Computed values

gas-phase dissociative electron attachment e⁻ + BCl(NMe2)2 → B(NMe2)2⁻ + Cl by B2GP-PLYP-D3(BJ)//ωB97X-D3(BJ) (remark: not checked against measurements) -> reaction threshold energy from thermochemistry at 0 K 5.33 eV
Si(110), with one H on each top Si atom, recoil ejection of SiH from the surface, kick along the outward normal to the group SiH as a whole, which has 3 Si-Si bonds to the surface and whose Si lies 1.22 Å below the highest atom, 1.25 nm² cell at 0 K, one trajectory after a recoil of 10.53 eV by r2SCAN molecular dynamics -> potential energy change ΔV at 6.55 fs along the trajectory 0.98 eV, potential energy change ΔV at 13.41 fs along the trajectory 2.75 eV, potential energy change ΔV at 21.27 fs along the trajectory 4.57 eV, potential energy change ΔV at 29.22 fs along the trajectory 5.99 eV, potential energy change ΔV at 42.22 fs along the trajectory 6.70 eV, potential energy change ΔV at 55.64 fs along the trajectory 7.33 eV
S substituting for Co at the coincidence interface of Si-terminated CoSi2(111) with Ti(0001), 1 solute per 0.86 nm², 7:12 surface unit cell match, twist angle 10.9°, Ti strain -2.2% and -2.2% by DFT-r2SCAN (remark: not checked against measurements; an idealized interface, with no sites tried inside the Ti; the partner has distorted; a lower, rearranged form isn't counted; the host has moments that may be an artifact; the interface was relaxed in a higher electronic state) -> E_seg,min (from a substitutional site in bulk CoSi2, negative if bound) -0.04 eV
the reaction Ir(EtCp)(chd)* → Ir(cyclo[C(CHCH3)CHCHCHCH])(chd)* + H* on Ir(211) precovered with 7.7 O per nm², 1.82 nm² cell, chd: 1,3-cyclohexadiene by rev-vdW-DF2 (remark: DFT didn't follow the whole path) -> C–H distance in the transition state, breaking bond 1.24 Å, TS imaginary mode frequency with a frozen slab (absolute value) 69 cm-1, net Bader charge of the adsorbate at the transition state 0.36 e, ZPE difference between transition state and initial state -0.11 eV
gaseous Mo(NtBu)(OH)2, name: (tert-butylimido)dihydroxomolybdenum by r2SCAN-D4//ωB97X-D3(BJ) (remark: not checked against measurements) -> vertical detachment energy (VDE) of the anion 0.96 eV
substitutional fluorine impurity (F_O) in amorphous In-Ga-Zn-O of composition In:Ga:Zn = 1:1:2, original O-site coordination: 1 Ga + 2 Zn at 1.82, 1.96 and 1.97 Å, respectively by DFT-r2SCAN (remark: a learned potential made the glass; not checked against measurements; one site in one model; in a larger cell the conduction band may take its electrons) -> E_c − ε(+/-) -1.14 eV
Ge dangling bond back-bonded to three Ge atoms near the HfO2/Ge(001) interface, 0.7 Å into the Ge from interface 2, the lower (001) face of Ge against HfO2, total charge +1, reaction: Ge-H + H on an anion → bare Ge + H2 by DFT-r2SCAN (remark: one path at one site in one model; the H2 is bound to the site; a doubtful saddle; no saddle lies above both ends; not checked against measurements) -> transition-state energy E_TS referenced to an isolated neutral DB, H2(g) and a hole at the germanium valence band edge 0.42 eV
zinc-blende ZnSe, interstitial Na (Na_i) by r2SCAN with HSE06 band edges + a hydrogenic model with r2SCAN's band mass (remark: a lower state may be missing; the host's gap may be too narrow) -> ε(+/0) − E_v 2.40 eV, E_c − ε(+/0) 0.02 eV
β-gallium(III) oxide, technetium atom occupying a gallium lattice site, 6-coordinate Ga site, mean Ga–O bond length 2.00 Å, spin-only moments 1 μB (charge +3) and 2 μB (charge +2), charge +3 in a higher-lying local minimum by HISS (remark: such values missed their lab check) -> relaxation energy in charge state +3, from the equilibrium geometry of charge state +2 1.02 eV, Huang–Rhys factor S for relaxation in charge state +3 from the geometry of charge state +2 28, effective phonon energy ħΩ in charge state +3, along the +3/+2 configuration coordinate 30 meV, relaxation energy in charge state +2, from the equilibrium geometry of charge state +3 1.16 eV, Huang–Rhys factor S for relaxation in charge state +2 from the geometry of charge state +3 31, effective phonon energy ħΩ in charge state +2, along the +3/+2 configuration coordinate 31 meV
RhSi (Pnma, No. 62), Ni replacing Rh (NiRh) by DFT-r2SCAN -> defect relaxation volume (192-site supercell) -3.0 Å^3, separation between the defect atom and its nearest Si neighbour 2.36 Å, Bader charge on the Ni point-defect atom -0.22 e
the gas-phase reaction Zr(NMe2)4(C2H4) → Zr(NMe2)4 + C2H4 by ωB97M(2)//PBE0-D3(BJ) (remark: not checked against measurements; a ligand is only loosely held) -> ΔH_diss(298 K) of the bond 11.4 kJ/mol
TiN (100), bare, reaction [C5H9O2]* + MoCl5 → Cl* + [C5H9O2]MoCl4* at a full inhibitor layer of pivalic acid (bound by tBuCOOH → C5H9O2* + ½ H2; 3.9 per nm²), less one molecule per cell,, 1.78 nm² supercell by optB88-vdW//r2SCAN+rVV10 (remark: not checked against measurements; from a constrained structure, not a true saddle) -> ΔE_TS (vs. separated reactants) 1.27 eV
polar orthorhombic (Pca21) ZrO2 with Ti on 3.12% of the cation sites, zero pressure, one Zr31TiO64 SQS by DFT-PBEsol (remark: not checked against measurements) -> Hill average of the bulk modulus, K_H 197 GPa, G_H 101 GPa
HfSiO4 (I41/amd), Ta on Hf's site, with the pure elements as reservoirs by DFT-HSE06 (remark: a hybrid suits this metal reservoir poorly; not checked against measurements) -> formation energy ΔE_f with the Fermi level at the center of the bandgap 2.67 eV, defect charge state q (E_F at midgap) 1 e, formation energy in the +1 charge state with the Fermi level at the valence band maximum -0.94 eV, formation energy in the 0 charge state with the Fermi level at the valence band maximum 3.84 eV, formation energy in the -1 charge state with the Fermi level at the valence band maximum 10.28 eV
1.85 at.% P-substituted Ge (Fd-3m, impurity density 8.1×10²⁰ cm⁻³), neutral dopants arranged periodically, fixed undoped r2SCAN cell, without spin-orbit interaction, E_c evaluated at L by TASK on r2SCAN geometries (remark: not checked against measurements) -> conduction valley offset ΔE_Γ from the band edge (undoped host) -0.077 eV, E_Δ − E_CBM (undoped, valley at k = 0.81 k_X) 0.439 eV, doping-induced shift of the conduction band valley at 0.81 of the way from Γ to X relative to the band edge 0.031 eV
W on Al's site in a stack of amorphous Al2O3 between W(110) electrodes with 6.2 more O per nm², distance 2.4 Å to the electrode's outermost atomic plane, interface 1, bonds to 4 O, 8.8×10¹³ cm⁻² by LAK (remark: one site in one model; includes another atom's leaving its site; not checked against measurements) -> formation energy at the electrode's Fermi level (against bcc W and fcc Al) 5.34 eV
O_i defect in amorphous In-Ga-Zn oxide, cation ratio In:Ga:Zn = 1:3:2, site where the defect of charge 0 relaxes into a peroxide species, one O with Ga and Zn neighbors at 1.87 and 2.07 Å, its partner with In neighbors at 2.19 and 2.25 Å by DFT-r2SCAN (remark: a learned potential made the glass; not checked against measurements, and a related check on crystals missed; a single hole may be bound too weakly; one site in one model) -> correlation energy U including structural relaxation -0.25 eV
the second transition state in the aqueous cleavage of the Si-N bond of Si(NH2)3-NHCH3 (a cluster model of SiCN) by acid hydrolysis with H3O⁺, 3 further explicit waters, etchant at 1 mol/L, associative path; at this point: 3 H transfers by B3LYP-D4/C-PCM -> Si–N distance to the leaving group 2.057 Å, absolute value of the imaginary frequency 290 cm-1
aqueous F⁻ attack on cluster-modeled low-k organosilicate (SiF3-CH3) with Si-C bond rupture, associative pathway, 4 additional explicit waters, etchant concentration 1 mol/L by ωB97M-V/SMD//B3LYP-D4 (remark: this method missed its lab check) -> Gibbs free energy of the reactant complex relative to the separated reactants at 25 °C 33.3 kJ/mol, relative Gibbs energy of intermediate 1 (adduct, 25 °C, separated reactants = 0) -4.9 kJ/mol, ΔG(separated reactants → transition state 2) for forming the Si–O bond at 25 °C 14.0 kJ/mol, G_rel of intermediate 2 (adduct, 25 °C, reference: reactants at infinite separation) 13.3 kJ/mol, Gibbs energy of the third transition state relative to the separated reactants (Si-C breaks and H transfer, 25 °C) 116.7 kJ/mol, relative free energy of the product complex (PC) at 25 °C, with the sum of the isolated reactants set to zero -108.2 kJ/mol
unsupported 6-cation-layer HfO2 (101) slab cleaved from the tetragonal P42/nmc phase, Ba in the cation layer nearest the surface, 1 Ba-for-Hf substitution and 1 missing O per 45 Å² cell, nothing adsorbed, axes of the 3.6 × 3.6 × 5.2 Å cell by PBEsol on r2SCAN+rVV10 geometries (remark: the same calculation in r2SCAN+rVV10 missed its lab check; the doped film is only metastable; includes the doped film's leaving its phase with the dopants in the middle) -> segregation energy from the film's middle (negative if favorable) -2.001 eV per Ba
β1-V2H, r²SCAN meta-GGA geometry, axes labelled c, a, b from longest to shortest by LAK + Boltzmann transport with a constant relaxation time (remark: the same calculation in r2SCAN missed its lab check on Hall coefficients for a constant mean free path; the lattice has imaginary phonons at 295 K in one or more functionals) -> ordinary ⟨R_H⟩ (295 K, B → 0, orientation average) 1.48 ×10⁻¹⁰ m³/C
clean TiC(100) slab by PBEsol on r2SCAN+rVV10 geometries -> WF 4.46 eV
(101)-oriented α-cristobalite SiO2 with a single-silanol surface concentration of 4.9 × 10¹⁴ cm⁻², C atom (in C9H23HfN2O; bonded to H, O and 2 C) of the adsorbed product of the step O-Hf(NEtMe)3* + iPrOH → O-Hf(NEtMe)2(OiPr)* + HNEtMe (earlier: Hf(NEtMe)4 binds at O-H and loses NEtMe as HNEtMe), coverage 0.61 × 10¹⁴ cm⁻² by HSE06 ΔSCF on r2SCAN+rVV10 geometries (remark: not checked against measurements; the product may have lower forms) -> core-level C 1s binding-energy shift (relative to C bonded to H, O and 2 C in gaseous iPrOH) -0.50 eV
Hf0.5Zr0.5O2 with the monoclinic P21/c structure, Gd acceptors on 12.5% of the cation sublattice, O-site vacancies (3.12%) providing charge compensation, on a (001) polar-phase template at +2% epitaxial strain, in its own energetically favored orientation, one Hf14Zr14Gd4O62 quasirandom configuration by r2SCAN+rVV10 -> effective coordination number of O 3.3, average first-shell bond length of O 2.142 Å